{"compound": "HfO2:Ni (Pca2₁, 6.25% cation-site substitution, 3.12% of O sites vacant for charge balance)", "system": "stress-free, one quasi-random Hf30Ni2O62 cell", "method": "r2SCAN+rVV10", "mean q_B(Ni) [e]": 1.30, "mean q_B(Hf) [e]": 2.73, "mean q_B(O) [e]": -1.36}
{"compound": "Ni-doped tetragonal (P42/nmc) HfO2 with Ni on 9.38% of cation sites and compensating vacancies on 4.69% of O sites", "system": "stress-free, one quasi-random Hf29Ni3O61 cell", "method": "r2SCAN+rVV10", "remark": "the tetragonal cell is distorted, and is tetragonal only on average", "mean q_B(Ni) [e]": 1.32, "mean q_B(Hf) [e]": 2.73, "mean q_B(O) [e]": -1.36}
{"compound": "Ni-doped tetragonal (P42/nmc) ZrO2 with Ni on 3.12% of cation sites and compensating vacancies on 1.56% of O sites", "system": "stress-free, one quasi-random Zr31NiO63 cell", "method": "r2SCAN+rVV10", "mean q_B(Ni) [e]": 1.30, "mean q_B(Zr) [e]": 2.69, "mean q_B(O) [e]": -1.35}
{"compound": "ZrO2:Ni (Pca2₁, 9.38% cation-site substitution, 4.69% of O sites vacant for charge balance)", "system": "stress-free, one quasi-random Zr29Ni3O61 cell", "method": "r2SCAN+rVV10", "mean q_B(Ni) [e]": 1.30, "mean q_B(Zr) [e]": 2.68, "mean q_B(O) [e]": -1.34}